Simulation summary

- uncovered (110) face of tungsten, surface W atom (bonded to 10 W, and to C of the adsorbate; level with the adsorbate-free surface's top heavy atom; one of 2 alike) beside the adsorbed product of the step CoCp2 → Co(C5H5)* + C5H5*, coverage = 0.88/nm2: r2SCAN+rVV10 (remark: the product may have lower forms) shortest W–W bond 2.64 Å, longest W–W bond length 3.22 Å, surface–adsorbate W–C bond length 2.38 Å